Computed values

Cu5Zn2Al in I4/mmm, (100) surface, 7.4 Å film
functional: DFT-HSE06
remark: doubtful: it includes the strain energy of another functional's geometry
surface energy: 1.39 J/m^2